| compound | symmetry | system | functional | remark | result |
|---|---|---|---|---|---|
| amorphous In-Zn-O with In:Zn = 2:1 | - | Zn atom (bonded to 4 O; to 5 O without the defect; 2.38 Å from the defect) at an O vacancy (charge +2; the missing O was bonded to 3 In and 1 Zn; nearest metals In at 2.3 Å, Zn at 2.4 Å, In at 2.7 Å, In at 2.8 Å and In at 3.0 Å) | LAK on r2SCAN geometries | such values missed their lab check; a learned potential made the glass; includes a lasting rearrangement of the glass | ⁶⁷Zn quadrupolar coupling constant C_Q 30.9 MHz |
| amorphous InGaZnO4 | - | reaction In-O + NH3 → In-NH2 + H-O of one molecule with one In-O bond, at one 2.27 Å bond picked for a low product, with the attacked In bonded to 5 O, and the leaving O to 1 Ga, 2 Zn and 1 In at angles of 90°, 95° and 118° to the bond | rev-vdW-DF2 on r2SCAN+rVV10 geometries | the same calculation in r2SCAN+rVV10 missed its lab check on reaction energies; a learned potential made the glass; other bonds change too; the search is unsure in glasses with a metal; the attacked bond doesn't fully break; includes a lasting rearrangement of the glass | product-state energy with the free molecule plus empty glass as the zero of energy (negative = more stable) -0.03 eV |
| acid hydrolysis of the Si-O bond in SiF3-OB(OH)2 (a borosilicate glass cluster model) with H3O⁺ in aqueous solution | - | associative pathway, 3 additional explicit waters, etchant concentration 1 mol/L | PBE0-D3(BJ)/SMD//B3LYP-D4 | this method missed its lab check; probably too high, as the hydronium must stay beside the bond | activation free energy at 25 °C (largest rise from the reactants or any earlier minimum) 59.8 kJ mol⁻¹; per-bond log10 TST rate (rate in s⁻¹) for 1 M etchant at T = 25 °C 2.3 |
| B- and P-doped silica glass with B:P:Si = 3:2:14 (simulated as Si28B6P4O75) | - | reaction P=O + H2 → P(H)-OH of one molecule with one P=O bond, for one 1.45 Å bond taken as typical, with the attacked P fourfold coordinated by O at 1.45, 1.56, 1.56 and 1.58 Å and the doubly bonded O 1-fold coordinated by P | r2SCAN+rVV10 | this method missed its lab check on reaction energies; the glass is a bond-switching model | reaction Gibbs energy at 25 °C and 1 bar partial pressure of each gas 1.34 eV; reaction Gibbs energy at 400 °C and 1 bar partial pressure of each gas 1.84 eV; reaction Gibbs energy at 900 °C and 1 bar partial pressure of each gas 2.52 eV |
| amorphous SrTiO3 | - | reaction Sr-O + HCl → Sr-Cl + H-O of one molecule with one Sr-O bond, at one 2.48 Å bond picked as typical, with the attacked Sr bonded to 6 O, and the leaving O to 1 Ti and 3 Sr at angles of 99°, 110° and 149° to the bond | r2SCAN+rVV10 | a learned potential made the glass; other bonds change too; the molecule falls apart with no barrier; the attacked bond doesn't fully break | ZPE correction to ΔE_rxn (relative to the separated gas molecule and glass) 0.15 eV |
| interfacial Zn at coincident Mo(110)/Ti(0001) | - | energetically preferred interstitial position, 1.05 nm² per solute atom, surface-cell ratio 15:14, rotation angle 0.4°, 1.4% and -0.6% strain applied to Ti | DFT-r2SCAN | not checked against measurements; an idealized interface, with no sites tried inside the Ti; the partner has distorted; may depend strongly on the coverage | segregation energy ΔE_seg from a bulk Mo substitutional site (negative if bound) -1.12 eV |
| α-quartz SiO2 | - | lithium-nitrogen pair (Li_i–N_O), minimum-energy configuration at every charge state | DFT-r2SCAN | not checked against measurements | P_min (q = 0), lowest principal value of the elastic dipole tensor Pij (P > 0 for expansion) 0.7 eV; intermediate eigenvalue of the elastic dipole tensor in charge state 0 (positive for lattice expansion) 2.1 eV; P1 in the 0 charge state (elastic dipole principal values ordered P1 ≥ P2 ≥ P3, positive for dilatation of the crystal) 5.2 eV |
| ZrSSe(S-Zr-Se)/HfSe2 on sliding AbC AcB → AbC BaC, ZrSSe on top and its atoms listed from the bottom | - | site order bottom to top, uppercase = anion, coherently strained layers | r2SCAN+rVV10 | not checked against measurements | layer–layer binding energy per unit area, AbC BaC stacked 16.29 meV/Å²; activation energy for interlayer sliding from AbC BaC stacking 13.82 meV per unit cell; sliding barrier per area out of AbC BaC stacking 1.140 meV/Å²; activation energy for interlayer sliding from AbC AcB stacking 11.10 meV per unit cell; max. interlayer shear stress τ_max leaving AbC BaC stacking order 255 MPa |
| α-Al2O3 | R-3c | Pt on Al's site, net spin 0 μB at charge +1 and 1 μB at charge 0 | DFT-r2SCAN | - | offset ΔQ of the potential energy curve minima for charge states +1 and 0 1.64 amu^½ Å; largest atom displacement on changing charge state, +1/0 0.19 Å |
| wurtzite AlN | P6_3mc, hexagonal | vacancy-zinc pair (V_N–Zn_Al), net spin moment: 0 μB for charge +2, 1 μB for charge +1 | HISS | this method missed its lab check | ε(1+/2+) − Ev 1.90 eV; Ec − ε(1+/2+) 4.72 eV |
| IrCl(CO)3* → Ir(CO)3* + Cl* on Ir(111) precovered with 5.8 CH3/nm² | - | supercell area of 1.03 nm² | rev-vdW-DF2 | this method missed its lab check on clean surfaces' barriers; an adsorbed state may be short-lived; no saddle, as the path falls straight to the products | peak energy of the proposed reaction pathway with respect to the adsorbed reactant 0.13 eV |
| amorphous phase of CaMgSi2O6 | - | reaction Si-O + NH3 → Si-NH2 + H-O of one molecule with one Si-O bond, for the bond that gave the lowest TS in the search | r2SCAN on r2SCAN+rVV10 geometries | barely checked against measurements; a learned potential made the glass; probably about 0.2 eV too low, to judge by coupled cluster on molecules; the search is unsure in glasses with a metal; includes the molecule's move from another atom, where it may react more easily | E_act with respect to the molecule's most favorable state next to the bond 0.62 eV |
| the reaction MoO2Br2* + Si* → MoO2Br* + SiBr* on Si-terminated Mo3Si(110) precovered with 8.9 Si per nm² | - | 1.35 nm² cell | harmonic transition-state theory on optB88-vdW//rev-vdW-DF2 | the same calculation in rev-vdW-DF2 missed its lab check on clean surfaces' barriers; the surface itself rearranges; only an estimate, as no saddle converged; may be too fast, as any rise to the separated fragments isn't counted | log10 of the forward rate coefficient in s⁻¹ per surface site at 200 °C, for unit coverages of the reactants 11.2; log10 of the forward rate coefficient in s⁻¹ per surface site at 300 °C, for unit coverages of the reactants 11.5; log10 of the forward rate coefficient in s⁻¹ per surface site at 400 °C, for unit coverages of the reactants 11.6 |
| wurtzite ZnO | - | indium-copper pair (In_Zn–Cu_Zn), minimum-energy configuration at every charge state | HSEsol | not checked against measurements | defect relaxation volume in charge state +1 at EF = E_VBM 7.9 Å^3; relaxation volume for q = +1, EF at the CBM 10.2 Å^3; strain derivative of the defect formation energy, dE_f/dε, for biaxial tension in the (001) plane, q = +1, EF at the VBM -127 meV/%; strain sensitivity of the defect formation energy under [100] uniaxial tensile stress, signed minimum over orientations (q = +1, Fermi level at VBM) -53 meV/%; strain coefficient of the formation energy (tension positive) for uniaxial loading along [100] with free lateral relaxation, most positive over orientations, charge +1, Fermi level at EV -24 meV/% |
| monoclinic HfO2 | - | titanium-fluorine pair (Ti_Hf–F_O), charge 0, spin 1/2, on the O site with 3 Hf at a mean 2.08 Å, about C1 symmetry, nucleus: Hf with 7 O at 2.05 to 2.26 Å, 3.57 Å from the atom with the most spin | DD-PBE0 on HSE06 geometries | - | spin density integrated over the atom's Voronoi cell 0.001 electrons |
| Ge(111), with one H on each top Ge atom | - | etch step (*Ge)SiCl3 + HF(g) → *GeH + SiCl3F(g) (HF breaking the last Si-Ge back bond), 1.25 nm² cell | r2SCAN+rVV10 | - | change in outward dipole moment per cell from the initial surface to the transition state -0.18 e Å; TS Hirshfeld charge (reacting Ge atom) 0.01 e; TS Hirshfeld charge (reacting Si atom) 0.32 e; TS Hirshfeld charge (reacting F atom) -0.14 e; TS Hirshfeld charge (reacting H atom) 0.03 e; Δμ per cell along the outward normal (final minus initial surface, any gaseous product removed) 0.19 e Å |